Simulation summary

1. NbZr₃O₈ [P4̄m2, No. 115], at 3 GPa: PBEsol (remark: doubtful) density of states within about 0.4 eV of the Fermi level 0.254 states/eV per atom
2. HfZr2Ti3N6 [C2/m], -1.5% biaxial strain in the (001) plane: r2SCAN density of states within about 0.4 eV of the Fermi level 0.411 states/eV per atom, energy relative to the unstrained cell 9.365 meV/atom, mean in-plane stress, positive in tension -9.031 GPa
3. TaZrN₂ [P6̄, No. 174], on the lattice of TaVN2: PBEsol density of states within about 0.4 eV of the Fermi level 0.308 states/eV per atom
4. Al₄ZrC₄ [P3̄m1, No. 164]: LDA density of states within about 0.4 eV of the Fermi level 0.119 states/eV per atom
5. Hf2Ti2AlN3 [P-3m1], at 16 GPa: PW91 density of states within about 0.4 eV of the Fermi level 0.259 states/eV per atom
6. Zn₄CuGaO₆ [P2/m, No. 10]: PBEsol (remark: doubtful) density of states within about 0.4 eV of the Fermi level 0.098 states/eV per atom
7. NbW3Se6Te2 [Pm], -0.8% uniaxial strain along [010]: PBE+D3(BJ) (remark: doubtful) density of states within about 0.4 eV of the Fermi level 0.286 states/eV per atom
8. MoReS₄ [P3̄m1, No. 164], at 4 GPa: rev-vdW-DF2 density of states within about 0.4 eV of the Fermi level 0.424 states/eV per atom
9. NbW3S8 [Pmm2], +1.2% uniaxial strain along [001]: PBE density of states within about 0.4 eV of the Fermi level 0.225 states/eV per atom
10. lautite (CuAsS), +0.75% biaxial strain in the (001) plane: vdW-DF-cx density of states within about 0.4 eV of the Fermi level 0.085 states/eV per atom
11. W₂MoReTe₈ [Pm, No. 6]: PBEsol density of states within about 0.4 eV of the Fermi level 0.365 states/eV per atom
12. Zr₄GeSb₇ [Pm, No. 6], +1.6% biaxial strain in the (001) plane, other dimensions held: LDA density of states within about 0.4 eV of the Fermi level 0.327 states/eV per atom
13. Mo₃SnS₈ [Pmm2, No. 25]: r2SCAN+rVV10 (remark: doubtful: the average over energy may be far from the value at the Fermi level itself, and can even change the other way) density of states within about 0.4 eV of the Fermi level 0.197 states/eV per atom
14. La₅Sn₃ [P6₃/mcm, No. 193]: LDA density of states within about 0.4 eV of the Fermi level 1.050 states/eV per atom
15. HfZrTaN3 [P21/m]: revPBE density of states within about 0.4 eV of the Fermi level 0.347 states/eV per atom
16. MgSb₂O₅ [Cmcm, No. 63]: SCAN density of states within about 0.4 eV of the Fermi level 0.197 states/eV per atom
17. VW₃Ge₂Si₆ [Cm, No. 8], -2% biaxial strain in the (100) plane: PBE density of states within about 0.4 eV of the Fermi level 0.256 states/eV per atom
18. Mo₆NiTe₈ [R3̄, No. 148], on the lattice of Mo6NiSe8: LDA density of states within about 0.4 eV of the Fermi level 0.549 states/eV per atom
19. NbV₄Si₃ [I4/mcm, No. 140], +1.2% biaxial strain in the (001) plane: r2SCAN density of states within about 0.4 eV of the Fermi level 0.701 states/eV per atom, mean in-plane stress, positive in tension 5.246 GPa
20. Co₄Pt₂TiNiAl₈ [Imm2, No. 44], +2% biaxial strain in the (001) plane: PBE density of states within about 0.4 eV of the Fermi level 0.550 states/eV per atom, energy relative to the unstrained cell 7.527 meV/atom, mean in-plane stress, positive in tension 4.528 GPa
21. TaNb₅N₆ [C2/m, No. 12], +2% biaxial strain in the (001) plane: optB88-vdW density of states within about 0.4 eV of the Fermi level 0.405 states/eV per atom
22. Fe₃CuZn₄ [Im3̄m, No. 229]: LDA (remark: not the ground state) density of states within about 0.4 eV of the Fermi level 1.159 states/eV per atom, largest spin moment on one atom 2.244 μB
23. Ta₄Co₇Ge₆ [Im3̄m, No. 229]: LDA density of states within about 0.4 eV of the Fermi level 0.920 states/eV per atom, spin polarisation near the Fermi level 8.59 %, largest spin moment on one atom 0.328 μB
24. RbC8 [Fddd], +2.4% uniaxial strain along [010], other dimensions held: PBE (remark: doubtful) density of states within about 0.4 eV of the Fermi level 0.191 states/eV per atom, energy relative to the unstrained cell 11.72 meV/atom
25. pyrite-type PdSe₂: PBE density of states within about 0.4 eV of the Fermi level 0.563 states/eV per atom
26. ordered PtGe₀.₁₂₅Si₀.₈₇₅ [Pm, No. 6], -3% biaxial strain in the (100) plane: PBEsol density of states within about 0.4 eV of the Fermi level 0.269 states/eV per atom, energy relative to the unstrained cell 25.37 meV/atom, mean in-plane stress, positive in tension -8.819 GPa
27. InGaTeSe [P2/m, No. 10], +1.6% uniaxial strain along [001]: PBEsol density of states within about 0.4 eV of the Fermi level 0.371 states/eV per atom
28. IrPt₇Si₈ [Pm, No. 6]: PBEsol density of states within about 0.4 eV of the Fermi level 0.240 states/eV per atom
29. Na2PF [P3]: AM05 density of states within about 0.4 eV of the Fermi level 0.392 states/eV per atom
30. cubic spinel CuRh₂O₄, at 3 GPa: PBEsol (remark: doubtful: the average over energy may be far from the value at the Fermi level itself, and can even change the other way) density of states within about 0.4 eV of the Fermi level 0.640 states/eV per atom, spin polarisation near the Fermi level -26.91 %
31. RuNbN₂ [P2/m, No. 10], on the lattice of TaNbN2: LDA density of states within about 0.4 eV of the Fermi level 0.586 states/eV per atom
32. Nb₃WO₈ [Cmmm, No. 65], +2% biaxial strain in the (010) plane, other dimensions held: r2SCAN density of states within about 0.4 eV of the Fermi level 0.434 states/eV per atom, energy relative to the unstrained cell 17.69 meV/atom, mean in-plane stress, positive in tension 12.01 GPa